{"compound": "wurtzite AlN", "space_group": "P6₃mc, #186", "system": "aluminum-site zirconium paired with a nitrogen self-interstitial, charge +1, spin 1/2, about C1 symmetry, nucleus: N with 4 Al at 1.86 to 1.90 Å, 3.73 Å from the atom with the most spin", "method": "DD-PBE0 on HSE06 geometries", "isotropic ¹⁴N hfcc [MHz]": 5.45, "dipolar hyperfine coupling T of ¹⁴N (A∥ = A_iso + 2T) [MHz]": 1.45, "C_Q(¹⁴N) [MHz]": -0.55, "atomic spin population (Voronoi partitioning) [electrons]": 0.025}